amorphous C56B35H9 at 2.450 g/cm³ was studied in r2SCAN+rVV10 (remark: a learned potential made the glass), where its harmonic heat capacity at 100 K equals 0.129 J/g·K, its harmonic heat capacity at 150 K equals 0.303 J/g·K, its harmonic heat capacity at 200 K equals 0.508 J/g·K, its harmonic heat capacity at 250 K equals 0.716 J/g·K, its harmonic heat capacity at 300 K equals 0.914 J/g·K and its harmonic heat capacity at 400 K equals 1.25 J/g·K.

glassy Hf-Al-Zn-O (cation ratio Hf:Al:Zn = 49:40:11) was studied in r2SCAN+rVV10 (remark: a learned potential made the glass), where its harmonic heat capacity at 100 K equals 0.137 J/g·K, its harmonic heat capacity at 150 K equals 0.213 J/g·K, its harmonic heat capacity at 200 K equals 0.277 J/g·K, its harmonic heat capacity at 250 K equals 0.326 J/g·K, its harmonic heat capacity at 300 K equals 0.364 J/g·K and its harmonic heat capacity at 400 K equals 0.413 J/g·K.

glassy S-Te-Sb-Ge (22 at.% Te, 19 at.% Sb and 16 at.% Ge, balance S) was studied in r2SCAN+rVV10 (remark: a learned potential made the glass), where its harmonic heat capacity at 500 K equals 0.316 J/g·K and its harmonic heat capacity at 600 K equals 0.319 J/g·K.

glassy Se-Ge-Ga (25 at.% Ge and 13 at.% Ga, balance Se) was studied in r2SCAN+rVV10 (remark: a learned potential made the glass), where its harmonic heat capacity at 100 K equals 0.220 J/g·K, its harmonic heat capacity at 150 K equals 0.267 J/g·K, its harmonic heat capacity at 200 K equals 0.290 J/g·K, its harmonic heat capacity at 250 K equals 0.302 J/g·K, its harmonic heat capacity at 300 K equals 0.309 J/g·K and its harmonic heat capacity at 400 K equals 0.317 J/g·K.

Within r2SCAN+rVV10, glassy Si-P-B-O (cation ratio Si:P:B = 50:26:24) (remark: a learned potential made the glass; the cells have voids) is found to have a harmonic heat capacity at 500 K of 1.00 J/g·K and a harmonic heat capacity at 600 K of 1.08 J/g·K.

melt-quenched amorphous Zr-B-Al (31 at.% B and 19 at.% Al, balance Zr) was studied in r2SCAN (remark: a learned potential made the glass), where its harmonic heat capacity at 100 K equals 0.202 J/g·K, its harmonic heat capacity at 150 K equals 0.279 J/g·K, its harmonic heat capacity at 200 K equals 0.329 J/g·K, its harmonic heat capacity at 250 K equals 0.362 J/g·K, its harmonic heat capacity at 300 K equals 0.385 J/g·K and its harmonic heat capacity at 400 K equals 0.413 J/g·K.

glassy Ta-Hf-Al-O (cation ratio Ta:Hf:Al = 55:27:18) was studied in r2SCAN+rVV10 (remark: a learned potential made the glass), where its harmonic heat capacity at 100 K equals 0.128 J/g·K, its harmonic heat capacity at 150 K equals 0.190 J/g·K, its harmonic heat capacity at 200 K equals 0.240 J/g·K, its harmonic heat capacity at 250 K equals 0.278 J/g·K, its harmonic heat capacity at 300 K equals 0.307 J/g·K and its harmonic heat capacity at 400 K equals 0.346 J/g·K.

amorphous Hf48Al28Si24 oxide was studied in r2SCAN+rVV10 (remark: a learned potential made the glass), where its harmonic heat capacity at 500 K equals 0.467 J/g·K and its harmonic heat capacity at 600 K equals 0.489 J/g·K.

Within r2SCAN+rVV10, amorphous Si66H34 at 2.218 g/cm³ (remark: a learned potential made the glass) is found to have a harmonic heat capacity at 100 K of 0.318 J/g·K, a harmonic heat capacity at 150 K of 0.492 J/g·K, a harmonic heat capacity at 200 K of 0.642 J/g·K, a harmonic heat capacity at 250 K of 0.758 J/g·K, a harmonic heat capacity at 300 K of 0.846 J/g·K and a harmonic heat capacity at 400 K of 0.963 J/g·K.

Within r2SCAN+rVV10, glassy Ge-Se-Te (31 at.% Se and 19 at.% Te, balance Ge) (remark: a learned potential made the glass) is found to have a harmonic heat capacity at 500 K of 0.289 J/g·K and a harmonic heat capacity at 600 K of 0.290 J/g·K.

Within r2SCAN+rVV10, glassy Bi-Al-Ta-O (cation ratio Bi:Al:Ta = 61:32:7) (remark: a learned potential made the glass) is found to have a harmonic heat capacity at 100 K of 0.140 J/g·K, a harmonic heat capacity at 150 K of 0.192 J/g·K, a harmonic heat capacity at 200 K of 0.233 J/g·K, a harmonic heat capacity at 250 K of 0.263 J/g·K, a harmonic heat capacity at 300 K of 0.285 J/g·K and a harmonic heat capacity at 400 K of 0.314 J/g·K.

Within r2SCAN+rVV10, amorphous Zn78Sn22 oxide (remark: a learned potential made the glass) is found to have a harmonic heat capacity at 100 K of 0.211 J/g·K, a harmonic heat capacity at 150 K of 0.302 J/g·K, a harmonic heat capacity at 200 K of 0.370 J/g·K, a harmonic heat capacity at 250 K of 0.420 J/g·K, a harmonic heat capacity at 300 K of 0.455 J/g·K and a harmonic heat capacity at 400 K of 0.499 J/g·K.

Within r2SCAN, amorphous Zr77Ti16B7 (remark: a learned potential made the glass; some cells are partly ordered) is found to have a harmonic heat capacity at 100 K of 0.214 J/g·K, a harmonic heat capacity at 150 K of 0.258 J/g·K, a harmonic heat capacity at 200 K of 0.280 J/g·K, a harmonic heat capacity at 250 K of 0.291 J/g·K, a harmonic heat capacity at 300 K of 0.298 J/g·K and a harmonic heat capacity at 400 K of 0.306 J/g·K.

Within r2SCAN, melt-quenched amorphous Fe-Y-Co-B (10 at.% Y, 8 at.% Co and 6 at.% B, balance Fe) (remark: a learned potential made the glass) is found to have a harmonic heat capacity at 100 K of 0.243 J/g·K, a harmonic heat capacity at 150 K of 0.323 J/g·K, a harmonic heat capacity at 200 K of 0.364 J/g·K, a harmonic heat capacity at 250 K of 0.388 J/g·K, a harmonic heat capacity at 300 K of 0.402 J/g·K and a harmonic heat capacity at 400 K of 0.417 J/g·K.

glassy (Zr₀.₆₉Si₀.₂₅Hf₀.₀₆)O₂ was studied in r2SCAN+rVV10 (remark: a learned potential made the glass), where its harmonic heat capacity at 500 K equals 0.575 J/g·K and its harmonic heat capacity at 600 K equals 0.599 J/g·K.

Within r2SCAN+rVV10, glassy Zr-Ti-Ta-O (cation ratio Zr:Ti:Ta = 65:22:13) (remark: a learned potential made the glass) is found to have a harmonic heat capacity at 100 K of 0.172 J/g·K, a harmonic heat capacity at 150 K of 0.273 J/g·K, a harmonic heat capacity at 200 K of 0.353 J/g·K, a harmonic heat capacity at 250 K of 0.411 J/g·K, a harmonic heat capacity at 300 K of 0.454 J/g·K and a harmonic heat capacity at 400 K of 0.509 J/g·K.